Calculated properties

SrAu2Sn2 (P2_1/m) / DFT-r2SCAN / mean distance from the Sr site to its 18 nearest neighbours 3.716 Å